L12 FeNi3 [Pm-3m, #221] was studied in r²SCAN, where its density equals 8.87 g/cm³, its energy above competing phases equals -29 meV/atom, its cohesive energy equals 4.79 eV/atom and its states at Fermi level equals 0.61 per eV per atom.
Within r²SCAN, LiPbCl3 [R3c, #161] is found to have a density of 4.32 g/cm³, an energy above competing phases of 24 meV/atom and a cohesive energy of 3.30 eV/atom.
Within r²SCAN+U+rVV10, CrO(PO4) [P4/n, #85] is found to have a density of 3.55 g/cm³ and an energy above competing phases of 37 meV/atom.
BaTa6O16 [Amm2, #38] was studied in r²SCAN, where its density equals 8.13 g/cm³, its energy above competing phases equals 6 meV/atom and its cohesive energy equals 7.27 eV/atom.
Within r²SCAN+rVV10, wurtzite InAs [P63mc, #186] is found to have a density of 5.60 g/cm³, an energy above competing phases of 7 meV/atom and a cohesive energy of 3.21 eV/atom. Experimentally, InAs (F-43m) has a cohesive energy of 3.1 eV per atom (298 K). Experimentally, InAs (zincblende, F-43m) has a density of 5.667 g/cm³.
Within r²SCAN, BaB2S4 [Cc, #9] is found to have a density of 3.15 g/cm³, an energy above competing phases of -36 meV/atom and a cohesive energy of 4.90 eV/atom.
Within r²SCAN, Ni5Al2 [Cccm] is found to have a density of 7.19 g/cm³, an energy above competing phases of 105 meV/atom, a cohesive energy of 4.70 eV/atom and a states at Fermi level of 0.50 per eV per atom.
Within r²SCAN, CaGeTe2 [R-3m, #166] is found to have a density of 5.10 g/cm³, an energy above competing phases of 108 meV/atom and a cohesive energy of 3.51 eV/atom.
Ag2Au2In [C2/m] was studied in r²SCAN, where its density equals 13.25 g/cm³, its energy above competing phases equals 24 meV/atom, its cohesive energy equals 3.12 eV/atom and its states at Fermi level equals 0.27 per eV per atom.
B3 BeTe was studied in r²SCAN, where its density equals 5.01 g/cm³, its energy above competing phases equals -465 meV/atom and its cohesive energy equals 3.50 eV/atom. In experiments on it, the density is 5.09 g/cm³ (zincblende, calculated (X-ray) density) and the cohesive energy is 661 kJ/mol (heats of formation).
Within r²SCAN, RbN2 [Immm] is found to have a density of 2.89 g/cm³, an energy above competing phases of -33 meV/atom, a cohesive energy of 3.64 eV/atom and a states at Fermi level of 0.41 per eV per atom.
Within r²SCAN, Mg2SnS4 [Pnma] is found to have a density of 3.21 g/cm³, an energy above competing phases of 10 meV/atom and a cohesive energy of 3.80 eV/atom. Experimentally, Mg2SnS4 (Pnma) has a density of 3.237 g/cm³ (orthorhombic, single crystal, calculated from X-ray cell).
MgAs2 [Pna21, #33] was studied in r²SCAN, where its density equals 3.58 g/cm³, its energy above competing phases equals 77 meV/atom and its cohesive energy equals 2.87 eV/atom.
Hg2SnSiAs4 [I-4, #82] was studied in r²SCAN+rVV10, where its density equals 6.79 g/cm³, its energy above competing phases equals 28 meV/atom, its cohesive energy equals 2.78 eV/atom and its states at Fermi level equals 0.00 per eV per atom.
Within r²SCAN+U, Na4ZnO3 [Cc] is found to have a density of 2.91 g/cm³.
MnFe [Pmma, #51] was studied in r²SCAN, where its density equals 6.88 g/cm³, its energy above competing phases equals 138 meV/atom, its cohesive energy equals 3.81 eV/atom and its states at Fermi level equals 0.57 per eV per atom.
Within r²SCAN, Li4Ni5O10 [P-1] is found to have a density of 4.83 g/cm³, an energy above competing phases of 14 meV/atom and a cohesive energy of 4.52 eV/atom.
InSb-I was studied in r²SCAN+rVV10, where its density equals 5.67 g/cm³ and its cohesive energy equals 2.92 eV/atom. Experiment gives it a density of 5.78 g/cm³ (300 K) and a cohesive energy of 538 kJ/mol, or 2.79 eV per atom (zincblende, heat of atomization at 298 K, from thermochemical data).
Within r²SCAN, HfPdH [P4/nmm, #129] is found to have a density of 12.43 g/cm³, an energy above competing phases of 1 meV/atom, a cohesive energy of 4.94 eV/atom and a states at Fermi level of 0.26 per eV per atom.
HfZr3 [P63/mmc] was studied in r²SCAN, where its density equals 8.10 g/cm³, its energy above competing phases equals 34 meV/atom and its states at Fermi level equals 0.70 per eV per atom.
Within optB86b-vdW, Bi2Sn3Se6 [Pnma] is found to have a density of 6.64 g/cm³ and an energy above competing phases of 18 meV/atom. Measurements on Bi2Sn3Se6 (orthorhombic) find a density of 6.883 g/cm³ (calculated from X-ray cell).
NaHgAsO4 [Cmcm] was studied in r²SCAN, where its density equals 6.24 g/cm³, its energy above competing phases equals -24 meV/atom and its cohesive energy equals 3.58 eV/atom.
Within r²SCAN+U, Mn3Al2Ge3O12 [Ia-3d, #230] is found to have a density of 4.96 g/cm³ and an energy above competing phases of -13 meV/atom. As measured, it has a density of 4.96 g/cm³ (garnet, X-ray density).
VO(SeO3) [P21/c, #14] was studied in r²SCAN+U, where its density equals 4.16 g/cm³ and its energy above competing phases equals 8 meV/atom.